Computed values

DFT-r2SCAN gives Cs5Ag2PO4 (P-42m, no. 111) a mean atomic volume of 30.0 Å3/atom.